According to r2SCAN+rVV10, BaSbTl2 (space group P4/mmm) has a formation energy from the elements of -0.56 eV/atom.

According to r2SCAN meta-GGA, the (10-10) surface plane of Al3Nb2Pd (space group P63/mmc) has an E_vac − EF of 4.07 eV.

According to r2SCAN meta-GGA, Cd2Te3Zn (space group Cc) has a r2SCAN high-frequency relative permittivity of 7.65.

At the DFT (PBEsol) level, the (11-20) surface plane of theta-NTa shows an E_surf of 3.45 J m-2.

According to r2SCAN+rVV10, the (0 0 1) surface plane of NTaTi (space group P4/nmm) has an E_surf of 2.21 J m-2.

At the r2SCAN meta-GGA level, Ge2Ni6Y3 (space group Im-3m) shows a magnetization M of 0.00 μ_B/atom.

According to r2SCAN meta-GGA, Au4Ca3 (space group R-3) has a magnetization M of 0.00 μ_B/atom.

According to r2SCAN meta-GGA, the (1 0 0) surface plane of IrSiY (space group P213) has an E_vac − EF of 3.88 eV.

According to G0W0 from r2SCAN, before the exciton, BaO4Se (space group Pnma) has a calculated QP gap Eg (G₀W₀, no e–h interaction) of 7.50 eV.

At the r2SCAN meta-GGA level, O5Y2Zr (space group C2/c) shows a magnetization M of 0.00 μ_B/atom.

At the HSE06 hybrid DFT level, ordered Mg0.5Zn0.5O (space group P3m1) shows a wavenumber of the strongest Raman band above 50 cm⁻¹ at the HSE06 level of 139 1/cm, a dS/dΩ of the strongest Raman line with ω > 50 cm⁻¹ (HSE06) of 12.0 10⁻⁹ per cm and steradian, a HSE06 differential Raman cross section per unit volume summed over all non-LO lines above 50 cm⁻¹ of 36.8 10⁻⁹ per cm and steradian, a fraction of the total integrated Raman intensity in the strongest peak (HSE06) of 32 % and a frequency of the highest optical mode at Γ calculated with the HSE06 hybrid functional, neglecting LO–TO splitting of 548 1/cm.

According to r2SCAN, harmonic, Cu2In2SeS3 (space group C2) has a minimum optical phonon frequency at q = 0 (r2SCAN, imaginary given as negative) of 67 1/cm, a frequency of the top phonon branch at Γ at the r2SCAN level, ignoring LO-TO splitting of 311 1/cm, a lowest r2SCAN vibrational frequency among modes that double the unit cell (negative for an imaginary mode) of 47 1/cm, a largest imaginary phonon frequency (r2SCAN, given as negative, 0 if none) of 0 1/cm, a maximum phonon frequency (r2SCAN) of 322 1/cm and an average phonon frequency ⟨ω⟩ calculated with r2SCAN of 176 1/cm.

At the r2SCAN meta-GGA level, the (3 1 0) surface plane of Ni3Pt4W2 (space group C2/m) (remark: on (310), next to Ni, Pt and W) shows a r²SCAN co-adsorption energy of adjacent H2S fragments of -3.78 eV.

At the HSE06 hybrid DFT level, BiLa3O7 (space group Cmcm) shows a calculated lowest direct bandgap of 2.99 eV.

At the r2SCAN meta-GGA level, the (10-11) surface plane of MAX-phase CGaZr2 shows an E_surf of 1.94 J m-2.

According to HSE06+D3, GaGeTe (space group P-3m1) has an atomic volume of 28.3 A^3/atom.